Simulation summary

| formula | space group | system | functional | result |
|---|---|---|---|---|
| Hf3ON | R3m | - | GGA-PBEsol | product of resistivity and electron mean free path in the ab plane 18.51 10⁻¹⁶ Ω m²; bulk resistivity × MFP, c direction 7.850 10⁻¹⁶ Ω m²; Poisson's ratio (Voigt–Reuss–Hill average) 0.290; v_L (polycrystal) 5.009 km s⁻¹; polycrystalline transverse sound velocity 2.724 km s⁻¹; elastic Debye temperature θ_D 378.6 K |
| RuRh | I4_1/amd | - | r²SCAN | product of resistivity and electron mean free path in the ab plane 3.889 10⁻¹⁶ Ω m²; bulk resistivity × MFP, c direction 4.527 10⁻¹⁶ Ω m² |
| YRuAl | P-6m2 | - | r²SCAN | product of resistivity and electron mean free path in the ab plane 9.026 10⁻¹⁶ Ω m²; bulk resistivity × MFP, c direction 25.32 10⁻¹⁶ Ω m² |
| Ru2Cu | I4/mmm | constrained to the Ru2Pt lattice | r²SCAN | product of resistivity and electron mean free path in the ab plane 5.036 10⁻¹⁶ Ω m²; bulk resistivity × MFP, c direction 10.15 10⁻¹⁶ Ω m² |
| HfPt2 | I4/mmm | - | r²SCAN | product of resistivity and electron mean free path in the ab plane 12.81 10⁻¹⁶ Ω m²; bulk resistivity × MFP, c direction 12.65 10⁻¹⁶ Ω m² |
| Ti2GaSn | I-4m2 | - | r²SCAN | product of resistivity and electron mean free path in the ab plane 14.45 10⁻¹⁶ Ω m²; bulk resistivity × MFP, c direction 15.05 10⁻¹⁶ Ω m² |
| Ni3In2Au | P6/mmm | - | GGA-PBEsol | product of resistivity and electron mean free path in the ab plane 11.50 10⁻¹⁶ Ω m²; bulk resistivity × MFP, c direction 7.712 10⁻¹⁶ Ω m²; Poisson's ratio (Voigt–Reuss–Hill average) 0.339; v_L (polycrystal) 4.312 km s⁻¹; polycrystalline transverse sound velocity 2.127 km s⁻¹; elastic Debye temperature θ_D 280.3 K |
| TaTiCN | R3m | - | GGA-PBEsol | product of resistivity and electron mean free path in the ab plane 7.006 10⁻¹⁶ Ω m²; bulk resistivity × MFP, c direction 12.49 10⁻¹⁶ Ω m² |
| TiCoAl | I4mm | -1% strain applied along the [001] axis | r²SCAN+rVV10 | product of resistivity and electron mean free path in the ab plane 12.25 10⁻¹⁶ Ω m²; bulk resistivity × MFP, c direction 14.23 10⁻¹⁶ Ω m²; strain energy E_s 0.512 meV per atom; σ_uniaxial (tensile > 0) -1.124 GPa |
| Zr3In2Zn | P4/mmm | - | GGA-PBEsol | product of resistivity and electron mean free path in the ab plane 11.89 10⁻¹⁶ Ω m²; bulk resistivity × MFP, c direction 54.32 10⁻¹⁶ Ω m²; Poisson's ratio (Voigt–Reuss–Hill average) 0.293; v_L (polycrystal) 4.717 km s⁻¹; polycrystalline transverse sound velocity 2.551 km s⁻¹; elastic Debye temperature θ_D 311.9 K |
| SrMgPd2 | R-3m | - | r²SCAN | product of resistivity and electron mean free path in the ab plane 11.59 10⁻¹⁶ Ω m²; bulk resistivity × MFP, c direction 25.38 10⁻¹⁶ Ω m² |
| Sc2TiGa | P4/mmm | constrained to the Sc2HfGa lattice | r²SCAN | product of resistivity and electron mean free path in the ab plane 10.12 10⁻¹⁶ Ω m²; bulk resistivity × MFP, c direction 25.86 10⁻¹⁶ Ω m² |
| RuIr2Si2 | P-3m1 | - | GGA-PBEsol | product of resistivity and electron mean free path in the ab plane 8.249 10⁻¹⁶ Ω m²; bulk resistivity × MFP, c direction 12.39 10⁻¹⁶ Ω m²; Poisson's ratio (Voigt–Reuss–Hill average) 0.314; v_L (polycrystal) 5.561 km s⁻¹; polycrystalline transverse sound velocity 2.896 km s⁻¹; elastic Debye temperature θ_D 401.4 K |
| Pt | Fm-3m | +0.75% biaxial strain in the (111) plane | r²SCAN+SOC | product of resistivity and electron mean free path in the ab plane 4.614 10⁻¹⁶ Ω m²; bulk resistivity × MFP, c direction 4.089 10⁻¹⁶ Ω m²; strain energy E_s 1.516 meV per atom; mean in-plane normal stress in the tension-positive convention 2.138 GPa |
| face-centered cubic Au | - | under biaxial strain of +3% in the (111) plane, other dimensions fixed | N12 | product of resistivity and electron mean free path in the ab plane 8.826 10⁻¹⁶ Ω m²; bulk resistivity × MFP, c direction 8.726 10⁻¹⁶ Ω m²; strain energy E_s 25.94 meV per atom; mean in-plane normal stress in the tension-positive convention 7.676 GPa |
| CaPt2Sn | P4/mmm | - | GGA-PBEsol | product of resistivity and electron mean free path in the ab plane 11.93 10⁻¹⁶ Ω m²; bulk resistivity × MFP, c direction 8.393 10⁻¹⁶ Ω m² |